When a (100) slab of InGa$_2$PAs$_2$ (space group Imm2, #44) (slab thickness = 6.1 Å) is calculated with HSE06@PBE, the calculated band gap is 1.07 eV.
In experiments on MgSiO3 (enstatite, Pbca), the band gap is 8.8 eV (300 K, normal-incidence specular reflectance). We ran SCAN on magnesium metasilicate (space group C2/m, #12) and found that its calculated widest gap near the Fermi level is 5.340 eV and its calculated gap between filled and empty levels is 5.340 eV.
We ran r2SCAN on the (11-20) surface of GaAlP2 (space group P3m1) (5.8 Å film) and found that its mean distance to the nearest neighbour is 2.326 Å, its distance between the film's outermost nuclei is 4.192 Å and its shortest distance between two atoms is 2.293 Å.
We ran PBE+D3(BJ) on Ta3MoS8 (space group Cm) and found that its density of states within about 0.4 eV of the Fermi level is 0.502 states/eV per atom.
When a neutral I vacancy defect (VI) in Ca$_3$PI$_3$ (space group Pm-3m, #221) (28 atoms per supercell, pure elements as reference) is calculated with PBE, the defect formation energy is 3.32 eV.
We ran RPBE on a (100) slab of indium bismuthide (space group P4/nmm, #129) (slab thickness = 14.7 Å) (remark: doubtful) and found that its density of states within about 0.2 eV of the Fermi level is 0.379 states/eV per atom.
When a (110) film of FeCo (thickness ≈ 8 Å, Ni substituted for the outermost Co) is calculated with PBEsol, the mean distance to the nearest neighbour is 2.397 Å, the height between the outermost atoms is 6.070 Å and the distance from a replaced site to the nearest atom of the rest of the film is 2.367 Å.
When the (100) surface of Y2BiO2 (space group I4/mmm) (5.8 Å film) is calculated with PBE, the mean distance to the nearest neighbour is 2.357 Å, the distance between the film's outermost nuclei is 4.014 Å and the shortest distance between two atoms is 2.121 Å.
When WIrO$_4$ (space group P2$_1$/c, #14) is calculated with PBEsol, the calculated band gap is 0.00 eV.
In experiments on bulk BaF2 (Fm-3m), the band gap is 10.5 eV. When the (001) surface of orthorhombic BaF2 (space group Pnma) (12.0 Å film) is calculated with HSE03, the calculated band gap is 7.31 eV.
We ran PBE on MgCdS2 (space group P3m1) and found that its mean electron mass is 0.20 electron masses.
When IrPdGe (space group P4/nmm, #129) is calculated with r2SCAN, the density of states within about 0.4 eV of the Fermi level is 0.633 states/eV per atom.